First-principles data

Calculations on the reaction SbH3(g) → SbH2* + H* (dissociative adsorption) at the two atoms of one dimer (bare Ge and bare Ge) on otherwise H-covered Si(001)-2×1 (2.36 nm² cell) with RPBE//r²SCAN+rVV10 (remark: not checked against measurements) yield an E_ads before reaction (negative = bound) of -0.20 eV and an E_rxn (product vs. separated reactants) of -1.48 eV.
With r²SCAN+rVV10 on rescaled rev-vdW-DF2 geometries, we obtain for one In dopant at a first-layer Ru lattice site of the Ru(0001) slab (remark: the same calculation in rev-vdW-DF2 missed its lab check on pure metals) a reaction energy of In-for-Ru substitution by InH3 gas, with 3/2 H2(g) and solid Ru as by-products of -3.65 eV and a segregation energy E_seg with respect to the same type of site at a depth of 4.2 Å (negative if this site is favoured) of -2.54 eV.
Calculations on CH3I adsorbed on C54-TiSi2(111) with Si termination with rev-vdW-DF2 (remark: this method missed its lab check on binding energies) yield a ΔG_ads (harmonic approximation, 200 °C, 10 Pa) of 0.56 eV, a ΔG_ads (harmonic approximation, 300 °C, 10 Pa) of 0.78 eV and a ΔG_ads (harmonic approximation, 400 °C, 10 Pa) of 1.00 eV.
With PBE0-D3(BJ)//ωB97X-D3(BJ), we obtain for the gas-phase electron-impact dissociative ionization AlH2Cl + e⁻ → H⁺ + AlHCl + 2e⁻ (remark: not checked against measurements) a 0 K thermochemical limit for the reaction of 16.98 eV.
Calculations on the gas-phase dissociation ZrEt4⁺ (rearranged) → ZrEt3 + C2H5⁺ with ωB97M-V//ωB97X-D3(BJ) (remark: not checked against measurements) yield a D(0 K) of 3.80 eV.
With rev-vdW-DF2, we obtain for a 3-atom Ru cluster on monolayer h-BN (lowest form found, unreacted with the surface) (remark: the same calculation in r2SCAN+rVV10 missed its lab check) a binding energy per atom relative to isolated adatoms (positive = bound) of 1.90 eV, an energy to remove one atom from the cluster as an isolated adatom of 3.16 eV, a formation energy per atom relative to the bulk metal of 4.07 eV and an Eb/n relative to isolated gas-phase atoms (positive = bound) of 3.09 eV.
With binary-encounter-Bethe (BEB) theory on Hartree-Fock orbitals with an ωB97M-V threshold, we obtain for gaseous Hf(NMe2)2(OMe) (name: bis(dimethylamido)(methoxo)hafnium) (remark: not checked against measurements; Hartree-Fock's electronic state may differ from DFT's) a Maxwellian electron-impact ionization rate coefficient at Te = 2 eV of 2e-15 m³/s, a Maxwellian electron-impact ionization rate coefficient at Te = 3 eV of 9e-15 m³/s, a Maxwellian electron-impact ionization rate coefficient at Te = 5 eV of 4.1e-14 m³/s and a Maxwellian electron-impact ionization rate coefficient at Te = 10 eV of 1.8e-13 m³/s.
Calculations on gas-phase silyl group transfer between MoOCl3 and Si2H6 producing MoO(SiH3)Cl2 and SiH3Cl with ωB97X-D3(BJ) yield a S(products) − S(reactants) at 298 K and 1 bar of -2.4 J/(mol K) and a zero-point energy difference (products minus reactants) of 3.0 kJ/mol.
With RPBE//rev-vdW-DF2, we obtain for the Al(N(CH3)2)3F adsorbate on the (110) face of IrAl terminated by aluminum and iridium (remark: the same calculation in rev-vdW-DF2 missed its lab check) a formation energy relative to Al(s), CH4(g), NH3(g), HF(g) and H2(g) of 5.01 eV.
Calculations on a substitutional Si impurity at the Se site in alpha-As2Se3 (on the 4e site with 2 As neighbours at a mean 2.43 Å, with the pure elements as reservoirs) with HSE06 (remark: not checked against measurements) yield a defect formation energy ΔHD,q (q = -2, EF = EV) of 4.37 eV.
With ωB97M-V//ωB97X-D3(BJ), we obtain for gaseous IrCl2Br2 (name: dibromodichloroiridium) an Ir(5d) character of the attached electron's orbital at the anion's equilibrium geometry of 64 %, a Br(4p) character of the attached electron's orbital at the anion's equilibrium geometry of 18 %, a Cl(3p) character of the attached electron's orbital at the anion's equilibrium geometry of 17 % and an excess-electron orbital RMS radius (optimised anion) of 1.8 angstrom.
With LAK on r²SCAN geometries, we obtain for an O atom (bonded to 2 In and 1 Ga at 1.82 to 2.14 Å) in amorphous InGaZnO4 with a low mass density of 4.75 g cm⁻³ (defect-free, quenched sample 7) (remark: such values missed their lab check; a learned potential made the glass) a ¹⁷O quadrupolar coupling constant C_Q of 4.07 MHz.
Calculations on the gas-phase abstraction SiH2I2 + CH3 → SiH2I + CH3I with PW6B95-D3(BJ)//ωB97X-D3(BJ) yield a ΔHr(T = 298 K) of 61.7 kJ/mol.
With ωB97M-V with measured sublimation enthalpies and rev-vdW-DF2's formation energy of the solid, we obtain for the reaction 3/2 [RhCl(PF3)2]2(g) + 11/2 SiH4(g) → Rh3Si4(s) + 6 PF3(g) + 3/2 SiCl2(g) + 11 H2(g) (remark: this method missed its lab check) a heat of reaction at 298 K (ΔH) of -3.97 eV.
With r²SCAN+rVV10, we obtain for an isolated Pt adatom on F-terminated TiN(111) (a full F monolayer in place of the next N layer) (including any reaction with the surface) (remark: this method missed its lab check; it reacts with the surface, and a lower structure may well be missing; an idealized termination) a −E_ads, relative to the free atom (positive for stable adsorption) of 3.73 eV.
Calculations on La_i in a-SiOCN:H (11% H) (Fermi level at mid-gap) with r2SCAN (remark: not checked against measurements; the glass is a bond-switching model) yield a preferred charge state of 1 e.